Simulation summary

| Formula | Space group | Functional | Remark | ω_max(Γ) [1/cm] |
|---|---|---|---|---|
| O6 Sn1 Sr1 Ti2 | Fm3̄m, cubic | SevenNet-0 (machine-learned potential) | without LO-TO splitting | 789 |